Calculated properties

r²SCAN gives the Sb_Si substitutional defect at the (114) symmetric [1-10]-tilt grain boundary in C11b WSi2 (on a Si site at a distance of 1.7 Å from the grain boundary plane, 1 solute atom per 0.82 nm² of boundary) (remark: not checked against measurements) a segregation energy from a substitutional site in bulk WSi2 (negative if bound) of -0.40 eV.